First-principles data

sX-LDA gives Pt substituting for Si in NiSi2 in Fm-3m (1 in 32) (remark: doubtful) a density of states within about 0.4 eV of the Fermi level of 0.216 states/eV per atom. PET-MAD-S 1.6 (machine-learned potential) predicts that InAl₃GaP₃As₂ in Cm has a shear modulus (Hill average) of 40.41 GPa, a Young's modulus (Hill average) of 101.8 GPa, a highest zone-centre vibration of the computed cell of 430.7 cm⁻¹, an energy of mixing from InAl4P3As2 and InGa4P3As2 in the Imm2 structure of 3.091 meV/atom, a Poisson's ratio (Hill average) of 0.260 and a Vickers hardness (empirical estimate) of 6.102 GPa. r²SCAN predicts that a (100)-oriented UBN surface in Cmcm (7.1 Å film) has a work function of 3.3 eV. PBEsol predicts that TiWB₂ in Amm2 has a volume of 10 Å³/atom. LDA predicts that LiZrCuAu₃ in R3m (remark: doubtful: it includes the strain energy of another functional's geometry) has a formation energy of -0.3 eV/atom. HSE06 predicts that the (100) surface of SnGe2 in I-4m2 (8.4 Å film, hydrogen-capped) has an ionization potential of 4.7 eV. vdW-DF3-opt2 gives Ag₈Cu in C2/m (remark: doubtful: it includes the strain energy of another functional's geometry) a formation energy of 0.0 eV/atom. HSE06 gives a neutral O vacancy defect (5-fold site) in Mg₆GaO₈ in Fm3̄m (30-atom cell, from the pure elements) (remark: doubtful: it includes the strain energy of another functional's geometry) a formation energy of -1.1 eV. DD-RSH-CAM gives a neutral Li vacancy (site 2 of 3) in Li3VOF5 in P1 (30-atom cell) a calculated gap between filled and empty levels of 5.473 eV, a net spin moment of the cell of 2 μB and a largest spin moment on one atom of 0.861 μB. rVV10 predicts that a neutral Mg vacancy defect in Mg₂GeO₄ in Pbam (28-atom cell) has a calculated widest gap near the Fermi level of 2.867 eV and a calculated gap between filled and empty levels of 0.095 eV. In experiments on Mg2GeO4 (spinel, Fd-3m), the optical gap is 5.1 eV (film, spectroscopic ellipsometry). PBEsol predicts that Fe₆NiPtN₂ in Fm3̄m has a calculated band gap of 0.0 eV. HSE06 gives YTi₂Al₄ in I4/mmm (remark: doubtful: it includes the strain energy of another functional's geometry) a formation energy of -0.5 eV/atom. r²SCAN gives a (100)-oriented Ba₂SrIn surface in I4̄ (14.1 Å film) (remark: doubtful: it includes the strain energy of another functional's geometry) a surface energy of 0.4 J/m2. r²SCAN predicts that Ca2Pd3RhGe2P2 in C2 has a density of 6.753 g/cm³, a mean distance to the nearest neighbour of 2.543 Å, a lattice constant a of 5.884 Å, a lattice constant b of 9.992 Å, a lattice constant c of 5.935 Å and a β of the conventional cell of 90.09 °. PBEsol gives Ir3Ni3GeSi5 in Pmm2 a volume of 13 Å³/atom. WC predicts that a F-on-Cl substitution (site 4 of 4) in KMo₂O₂Cl₇ in C2/c (1 in 14) (remark: doubtful: it includes the strain energy of another functional's geometry) has a substitution energy of -1.7 eV.